Simulation summary

r2SCAN+rVV10 predicts that Ni3SO6 [R3, #146] (remark: not the ground state) has an average volume per atom of 9 Å³/atom.
PW91 predicts that HfTiV2O8 [P2, #3] (+1.6% (001) biaxial strain) has a DOS within ~0.4 eV of E_F of 0.363 states/eV per atom, a DOS spin polarization near E_F of 99.20 % and a maximum site-projected spin moment of 1.067 μ_B.